First-principles data

ScK3H2F4 (space group C2/m, monoclinic) by HSE => mean nearest-neighbour distance of F 2.010 Å, mean nearest-neighbour distance of H 2.033 Å
AuAgCs2Cl5F (space group Fmm2, orthorhombic) by HSE (remark: doubtful: two programs disagree under PBEsol) => mean nearest-neighbour distance of F 1.979 Å, mean nearest-neighbour distance of Cl 2.324 Å
HfK2H2F4 (space group Amm2, orthorhombic) by r²SCAN => mean nearest-neighbour distance of F 2.116 Å